DFT results

compound & symmetry & system & method & η$_{cell}$ under solar irradiation [%] & V$_{oc}$ under sunlight [V] & short-circuit responsivity under the solar spectrum [mA/W] & fill factor under solar illumination [%] \\
\hline
orthorhombic CdInAsS & Pca2$_{1}$ & light: sun, lifetime: 1, gap: HSE06, bands: semilocal & a photovoltaic cell's simulation (drift-diffusion, with HSE06's gap and AMSET on r2SCAN's bands) & 16.4 & 0.60 & 369 & 74 \\